Computed values

r2SCAN run on ZnHgSe2 (Cm), +2% uniaxial strain along [001] finished: strain energy Es = 1.783 meV atom⁻¹, uniaxial stress (tension positive) = 1.116 GPa